DFT results

When F6 K2 Pb1 Sn1 (#6) is calculated with DFT-HSE06 (remark: doubtful: it includes the strain energy of another functional's geometry), the formation energy referenced to the P21/m phases of KSnF<sub>3</sub> and KPbF<sub>3</sub> is 0.827 meV atom⁻¹.
When TaNi6Sn (P4/mmm) (-1% biaxial strain in the (110) plane) is calculated with DFT-PBEsol (remark: without LO-TO splitting), the maximum zone-center phonon frequency (no LO-TO splitting) is 271 cm^-1.